DFT results

r2SCAN+rVV10 run on In2CuLiTe4 [I-4] finished: mean atomic volume = 31.1 Å3/atom
DFT-r2SCAN run on Zn4Si8O23B2 [P1] finished: optical dielectric constant = 2.41, frequency of the lowest-lying optic mode at the zone centre = 55 cm-1, highest Γ-point phonon frequency including LO–TO splitting = 1448 cm-1
DFT-r2SCAN run on Mo3Zn2O8 [P63mc] finished: modulus of rigidity = 75 GPa, elastic modulus (E) = 198 GPa
r2SCAN+rVV10 run on CH2BN [Pmm2] finished: mean atomic volume = 7.6 Å3/atom